* Al2Se3 (aluminum selenide) in P3m1, No. 156: r2SCAN+rVV10 Al RMS displacement per axis at 0 K 0.054 angstrom, Se RMS displacement per axis at 0 K 0.043 angstrom
* AuAlS2 in R-3m, No. 166: DFT-r2SCAN ε_∞ 7.03, ε_ionic 2.68, refractive index n 2.65, birefringence 0.363, sub-bandgap reflectance 0.205, α_el 12.4 Å³ per formula unit
* AgScTe2 in R3m: DFT-HSE06 ε_∞ 9.25, refractive index n 3.04, birefringence 0.148, sub-bandgap reflectance 0.255, α_el 20.1 Å³ per formula unit
* SrAu2F8 in I422, No. 97: DFT-r2SCAN total (electronic + ionic) dielectric constant 4.4
* Ba4NiO6 in R-3c, No. 167: DFT-HSE06 ε_∞ 4.66, refractive index n 2.16, birefringence 0.036, sub-bandgap reflectance 0.135, α_el 24.4 Å³ per formula unit
* BaAs2O6 in P-31m, No. 162: DFT-r2SCAN (remark: without LO-TO splitting) highest phonon wavenumber at q = 0 (without LO–TO splitting) 747 cm⁻¹
* Rb2Li5B7O14 in Ama2: DFT-r2SCAN highest polar longitudinal optical phonon frequency 1539 cm⁻¹
* BaSrNi4V4O16 in I-4c2, No. 120: r2SCAN+U and HSE06 ε_∞ 4.22, refractive index n 2.05, birefringence 0.029, sub-bandgap reflectance 0.119, α_el 38.8 Å³ per formula unit, highest polar longitudinal optical phonon frequency 915 cm⁻¹
* YWN3 in Ama2, No. 40: DFT-r2SCAN strongest infrared line wavenumber 595 cm⁻¹, integrated IR intensity (strongest peak) 2122 km/mol, total integrated IR intensity 9052 km/mol, highest polar longitudinal optical phonon frequency 1000 cm⁻¹
* Sr5Ag2O8 in I4/mmm, No. 139: DFT-r2SCAN (remark: without LO-TO splitting) highest phonon wavenumber at q = 0 (without LO–TO splitting) 556 cm⁻¹
* NZP-type RbTi2(PO4)3, temp. 300 K: DFT-r2SCAN ω at 50% κ_ph accumulation 115 cm⁻¹, ω at 90% κ_ph accumulation 366 cm⁻¹
* BaZn3 in Pmmn, No. 59: DFT-r2SCAN a-axis resistivity at room temperature 28 μΩ·cm, b-axis resistivity at room temperature 35 μΩ·cm, ρ_c(300 K) 210 μΩ·cm
* normal spinel Mg2TiO4 in Fd-3m, holes: HSE06 + SOC thermopower S with 1e+18 carriers/cm³ at 900 K 923 μV/K, thermopower S with 1e+19 carriers/cm³ at 900 K 725 μV/K, thermopower S with 1e+20 carriers/cm³ at 900 K 527 μV/K, thermopower S with 1e+21 carriers/cm³ at 900 K 329 μV/K
* Ga3AlN4 in P-43m, No. 215: DFT-r2SCAN NLO coefficient d_powder 2.92 pm/V, maximum SHG coefficient d for parallel pump and harmonic polarizations 3.98 pm/V, refractive index n 2.263, Miller's ratio 0.042 pm/V
* Sr6HfO8 in Fm-3m, No. 225: DFT-r2SCAN strongest infrared line wavenumber 275 cm⁻¹, integrated IR intensity (strongest peak) 4856 km/mol, total integrated IR intensity 9827 km/mol, highest polar longitudinal optical phonon frequency 515 cm⁻¹
* SnGe3S4 in Pm, No. 6, p-type carriers: HSE06 + SOC max. power factor/τ (Seebeck magnitude ≥ 100 μV/K, T = 300 K) 11 ×10¹⁰ W/(m K² s)